First-principles data

Ca2MgNi2 (space group Immm), (100) surface, 6.2 Å film; WC (remark: doubtful); density of states within about 0.2 eV of the Fermi level: 0.580 states/eV per atom
(110)-oriented Ti1 V5 surface (space group C2/m, monoclinic), 7.3 Å film; r2SCAN; density of states within about 0.2 eV of the Fermi level: 1.143 states/eV per atom
Se1 Zr3, (110) surface slab, about 8 Å thick, with Ti for the outermost Zr; HSE06; density of states within about 0.2 eV of the Fermi level: 0.445 states/eV per atom; spin polarisation near the Fermi level: -22.03 %; largest spin moment on one atom: 1.508 μB
(100)-oriented Al2 Ga2 Mn3 surface (space group C2/m, monoclinic), 12.1 Å film; PBEsol; density of states within about 0.2 eV of the Fermi level: 0.624 states/eV per atom; spin polarisation near the Fermi level: -10.35 %; largest spin moment on one atom: 3.046 μB
(100)-oriented Ba1 Ga2 Ir1 Pt1 surface (space group P4/nmm, tetragonal), 6.6 Å film; HSE06 (remark: doubtful); density of states within about 0.2 eV of the Fermi level: 0.311 states/eV per atom
(001)-oriented Sc1 W1 surface (space group P4/nmm, tetragonal), 7.5 Å film; PBEsol; density of states within about 0.2 eV of the Fermi level: 0.797 states/eV per atom
Gd1 Sn2 (space group Cmcm, orthorhombic); r2SCAN; density of states within about 0.2 eV of the Fermi level: 0.448 states/eV per atom; spin polarisation near the Fermi level: -9.44 %; largest spin moment on one atom: 6.847 μB
NbRh (space group P21/m), (010) surface, 11.4 Å film; LDA; density of states within about 0.2 eV of the Fermi level: 1.006 states/eV per atom
ScZrS (space group P4/nmm), (100) surface, 5.4 Å film; HSE06; density of states within about 0.2 eV of the Fermi level: 0.541 states/eV per atom
(110)-oriented C5 Nb1 Ta2 V2 surface (space group I4/mmm, tetragonal), 6.5 Å film; r2SCAN+SOC; density of states within about 0.2 eV of the Fermi level: 0.457 states/eV per atom
ZnSn2Bi (space group R3m), (11-20) surface, 8.7 Å film; sX-LDA (remark: doubtful); density of states within about 0.2 eV of the Fermi level: 0.436 states/eV per atom
SrAu6Ge (space group R-3m), (11-20) surface, 17.1 Å film; r2SCAN; density of states within about 0.2 eV of the Fermi level: 0.285 states/eV per atom